Crystal, Symmetry, Method, Result
CaSn2Bi2, R-3m, hybrid DFT (HSE06), theoretical energy gap 0.0 eV
Dy5S7, C2/m, DFT (r2SCAN), "ħω_p (intraband, unscreened) 2.21 eV; smallest principal value of unscreened ħω_p 0.98 eV; lowest plasmon frequency 1.26 eV; width of the transparency window above the plasmon 0.22 eV; solar-weighted absorptance of an optically thick sample 77 %; luminous transmittance of a 10 nm thick film 88 %"
Cs2InAcBr6, P21/c, r²SCAN+rVV10, abs(C_Q) for In 33.3 MHz; highest zero-field quadrupole resonance frequency of the In nuclei 5.54 MHz; Ac-site V_zz 5.77 ×10²¹ V/m²; Ac quadrupolar asymmetry parameter η_Q 0.48
Pu2Ti2O5Se2, I4/mmm, DFT (r2SCAN), interband ε_2 at 0.5 eV 14; interband ε_2 at 0.75 eV 10; interband ε_2 at 1 eV 9.2; interband ε_2 at 1.25 eV 5.8; interband ε_2 at 1.5 eV 2.6; interband ε_2 at 2 eV 2.6
La2W3Si4, P21/c, DFT (r2SCAN), interband ε_2 at 3 eV 17; interband ε_2 at 5 eV 11
Rb2PbMgCl6, Fm-3m, r²SCAN+rVV10, ⟨V_Bader⟩(Rb) 31.2 Å3; ⟨V_Bader⟩(Pb) 22.3 Å3; ⟨V_Bader⟩(Mg) 5.4 Å3; ⟨V_Bader⟩(Cl) 34.1 Å3
CsGa(SeO3)2, C2/m, hybrid DFT (HSE06), theoretical energy gap 5.8 eV
AgAuAl, Cmcm, DFT (r2SCAN), interband ε_2 at 3 eV 10; interband ε_2 at 5 eV 3.3
Rb3YU2S6, C2/m, r²SCAN+rVV10, local magnetic moment on Y 0.04 μB; local magnetic moment on U 2.57 μB
BaCa(HPO4)2, P21/c, DFT (r2SCAN), stiffness coefficient c44 34.0 GPa; stiffness coefficient c55 29.3 GPa; stiffness coefficient c66 33.9 GPa; stiffness coefficient c15 -8.0 GPa; stiffness coefficient c25 2.2 GPa; stiffness coefficient c35 1.5 GPa
Cd2(SO4)(OH)2, P21/c, DFT (r2SCAN), mean atomic volume 12 Å^3/atom
Rb3ZnH5, I4/mcm, DFT (r2SCAN), energy offset between the first and second valence bands 0.77 eV
NpSnCl5, P21/m, r²SCAN+rVV10, energy above the convex hull 86 meV/atom; E_coh per atom 4.02 eV per atom; crystal density 4.56 g cm⁻³; energy of formation including the spin-orbit interaction -1.846 eV per atom
Ti3MoIr2, Cmmm, DFT (r2SCAN), absorption cross section per unit volume of a small sphere in water from 400 to 700 nm 9.5 μm²/μm³; absorption cross section per unit volume of a small sphere in water from 700 to 1350 nm 2.5 μm²/μm³
MoCo2Zn, Fm-3m, DFT (r2SCAN), ε′(633 nm) 11; imaginary part of the dielectric function at 633 nm 60
Mn2Pd6Cu, Fmmm, DFT (r2SCAN), Mn-site V_zz -1.09 ×10²¹ V/m²; Mn quadrupolar asymmetry parameter η_Q 0.12; abs(C_Q) for Mn 8.69 MHz; highest zero-field quadrupole resonance frequency of the Mn nuclei 2.60 MHz; Cu-site V_zz -1.60 ×10²¹ V/m²; Cu quadrupolar asymmetry parameter η_Q 0.37
Fr2SbF8, C2/m, r²SCAN shifted to the HSE06 gap, long-wavelength index of refraction 1.43; high-frequency relative permittivity 2.04; index of refraction n for 589 nm light 1.44; static electronic birefringence 0.120; 589 nm birefringence 0.144; Abbe no. 37
Zn4Si2O7(OH)2, Cm, DFT (r2SCAN), electron mass parallel to the b-axis 0.44 mₑ; electron effective mass at 17° from the c axis 0.45 mₑ; electron eff. mass (17° off the (100) normal) 0.47 mₑ
La2Co2O7, I-4, r²SCAN+U, m_e* (∥ ab) 0.84 mₑ; effective electron mass in the c direction 7.2 mₑ
La4Ir6O19, I23, DFT (r2SCAN), effective valence band density of states (300 K) 7.8e+19 cm⁻³; energy offset ΔE to the next same-spin valence band 0.03 eV; energy offset to the valence-band maximum of the other spin channel 0.05 eV
MgFePt2, P4/mmm, DFT (r2SCAN), D(E_F) 0.24 per eV per atom
ScGaTeO6, P-31c, DFT (r2SCAN), hole eff. mass (ab plane) 6.8 mₑ; c-axis hole effective mass 2.3 mₑ
Ti3Pt4, R-3, DFT (r2SCAN), nearest-neighbour bond length d(Ti–Pt) 2.60 Å; shortest Pt–Pt bond length 2.70 Å
Ca3Co4Ge4, I-43m, DFT (r2SCAN), mean atomic volume 17 Å^3/atom